formula & case & functional & remark & result \\
\hline
α-cristobalite SiO2(101) with 4.9 single silanols per nm² & reaction O-HfCl3* + iPrOH → O-HfCl2(OiPr)* + HCl (co-reactant's ligand exchange; following O-H* + HfCl4 → O-HfCl3* + HCl; the grafted Hf is bonded to one O and one OH of the surface), 1.63 nm² cell & transition-state theory on rev-vdW-DF2//r²SCAN+rVV10 & r2SCAN+rVV10 missed its lab check on barriers; the products lie above the transition state & decadic logarithm of the rate per available site in 1/s, from the gas phase over the barrier, at 1 Torr and 200 °C 2.8; decadic logarithm of the rate per available site in 1/s, from the gas phase over the barrier, at 1 Torr and 300 °C 2.4; decadic logarithm of the rate per available site in 1/s, from the gas phase over the barrier, at 1 Torr and 400 °C 2.1; log10 of the rate constant in s⁻¹ from the adsorbed state at 100 °C 2.5; log10 of the rate constant in s⁻¹ from the adsorbed state at 200 °C 4.7; log10 of the rate constant in s⁻¹ from the adsorbed state at 300 °C 6.2 \\
(111) face of silicon capped with chlorine atoms & reaction GeH4(g) + Cl* → H* + GeH3Cl(g) (exchange with a surface group; the two bonds swap partners) at a surface Si atom, 1.15 nm² supercell & transition-state theory on HSE06-D3(BJ)//r²SCAN+rVV10 & not checked against measurements & decadic logarithm of the rate per available site in 1/s, from the gas phase over the barrier, at 1 Torr and 400 °C -12.6; decadic logarithm of the rate per available site in 1/s, from the gas phase over the barrier, at 1 Torr and 600 °C -9.1; decadic logarithm of the rate per available site in 1/s, from the gas phase over the barrier, at 1 Torr and 800 °C -6.8; decadic logarithm of the rate per available site in 1/s, from the gas phase over the barrier, at 1 Torr and 1000 °C -5.3 \\